A V_Sc^{0} center in Sc2HfIr9 (P4/mmm, No. 123) (24-site supercell, all Δμ = 0 relative to the elemental phases) was studied in GGA-PBEsol, where its formation energy equals 5.05 eV.
A Ge_Si^{0} center (next to 4 Sn) in ordered Sn0.5Ge0.1Si0.4 (Cm, No. 8) (30-site supercell, all Δμ = 0 relative to the elemental phases) was studied in PET-MAD-S 1.6 (machine-learned potential), where its formation energy equals -0.27 eV.
A neutral As vacancy in BaCa2As2O8 (R-3) (26-atom cell, from the pure elements) was studied in HSE (remark: doubtful: it includes the strain energy of another functional's geometry), where its formation energy equals 9.12 eV.
A V_Pd^{0} center (next to 6 Au, 3 In and 3 Pd) in Pd4Au3In2 (C2/m, No. 12) (36-site supercell, all Δμ = 0 relative to the elemental phases) was studied in PET-MAD-S 1.6 (machine-learned potential), where its formation energy equals 1.02 eV.
Within SevenNet-0 (machine-learned potential), a neutral In vacancy in InAlO2 (R-3m) (28-atom cell, from the pure elements) is found to have a formation energy of -0.06 eV.
A Cd_S^{0} center (site 1 of 4) in Cd4SnS4Se (R3m, No. 160) (30-site supercell, all Δμ = 0 relative to the elemental phases) was studied in PET-OMAD-S (machine-learned potential), where its formation energy equals 2.40 eV.
A V_Bi^{0} center in UBiTe (P4/nmm, No. 129) (24-site supercell, all Δμ = 0 relative to the elemental phases) was studied in r²SCAN (remark: doubtful: it includes the strain energy of another functional's geometry), where its formation energy equals 0.87 eV.
A V_Ga^{0} center in ScPtGa (P-6m2, No. 187) (36-site supercell, all Δμ = 0 relative to the elemental phases) was studied in GGA-PBEsol (remark: doubtful), where its formation energy equals 2.33 eV.
A W_Mo^{0} center in ordered W0.25Mo0.75 (Pm-3n, No. 223) (32-site supercell, μ_W at the W-rich limit) was studied in HSE (remark: doubtful: it includes the strain energy of another functional's geometry), where its formation energy equals 0.15 eV.
Within HSE, a neutral Fe-on-La antisite in NaLa2FeO6 (R-3) (30-atom cell, from the pure elements) (remark: doubtful: it includes the strain energy of another functional's geometry) is found to have a formation energy of 6.09 eV.
A V_Sc^{0} center (next to 10 Cu and 8 Ni) in Sc2Ni5Cu5 (Pmmm, No. 47) (24-site supercell, all Δμ = 0 relative to the elemental phases) was studied in GGA-PBEsol, where its formation energy equals 3.84 eV.
A V_Ca^{0} center in CaIr2SiGe (P4/nmm, No. 129) (30-site supercell, all Δμ = 0 relative to the elemental phases) was studied in PET-OMAD-S (machine-learned potential), where its formation energy equals 3.50 eV.
A V_Bi^{0} center in Ca5Si2Bi (Fmmm, No. 69) (32-site supercell, all Δμ = 0 relative to the elemental phases) was studied in LDA (remark: doubtful: it includes the strain energy of another functional's geometry), where its formation energy equals 3.49 eV.
Within PET-OMat-S (machine-learned potential), a V_N^{0} center (site 5 of 5) in Al3B2N5 (R3m, No. 160) (40-site supercell, all Δμ = 0 relative to the elemental phases) is found to have a formation energy of 4.08 eV.
Within PET-OMAD-S (machine-learned potential), a V_Cu^{0} center in Ag2CuSiS4 (I-4, No. 82) (32-site supercell, all Δμ = 0 relative to the elemental phases) is found to have a formation energy of 1.29 eV.
Within HSE06+D3(BJ), an I_Cl^{0} center (site 2 of 3) in VCl2I (Amm2, No. 38) (32-site supercell, all Δμ = 0 relative to the elemental phases) (remark: doubtful: it includes the strain energy of another functional's geometry) is found to have a formation energy of 0.78 eV.